Computed values

Formula, Case, Method, Remark, Result
N* on Ti(0001), "1.9 N atoms/nm², most stable site", rev-vdW-DF2, "magnetic, but relaxed without spin", height of N above the clean surface's top atoms 0.27 Å; distance from N to the nearest Ti 1.96 Å; Bader charge of N -1.67 e
transition state for N penetration into the Si-terminated NbSi₂(10-12) surface, "1.0 N atoms/nm², between its most stable site on the surface and that up to 2.15 Å deep", rev-vdW-DF2, -, height of N above the clean surface's top atoms -1.03 Å; distance from N to the nearest Si 1.71 Å; distance from N to the nearest Nb 2.02 Å; Bader charge of N -1.72 e
interstitially dissolved nitrogen just under the stepped (321) face of molybdenum, "the most weakly bound atom of an adsorbed layer of 5.4 N atoms/nm² (3 per cell), with the others left on the surface, most stable site up to 2.15 Å deep", rev-vdW-DF2, -, height of N above the clean surface's top atoms -1.76 Å; distance from N to the nearest Mo 1.98 Å; distance from N to the nearest other N of the layer 2.95 Å; Bader charge of N -1.42 e
nitrogen atom adsorbed on the Sc termination of ScSi(010), "axes c < a < b, the most weakly bound atom of an adsorbed layer of 10.3 N atoms/nm² (6 per cell), with the others left on the surface, most stable site", rev-vdW-DF2, -, height of N above the clean surface's top atoms 0.73 Å; distance from N to the nearest Si 1.78 Å; distance from N to the nearest Sc 2.26 Å; distance from N to the nearest other N of the layer 2.80 Å; Bader charge of N -2.08 e
TiSi₂(131) (C54 structure) with mixed Si/Ti termination and subsurface interstitial N, "axes a < b < c, 1.4 N atoms/nm², most stable site 2.15 to 4.3 Å deep", rev-vdW-DF2, -, height of N above the clean surface's top atoms -3.22 Å; distance from N to the nearest Si 1.74 Å; distance from N to the nearest Ti 1.90 Å; Bader charge of N -2.07 e